Computed values

Crystal; System; Functional; Remark; Local moment on the Ga atom (charge -2, in its PAW sphere) [μB]
3R-MoS2; gallium incorporated on the molybdenum sublattice; r2SCAN+rVV10; the spin is unsure; 0.02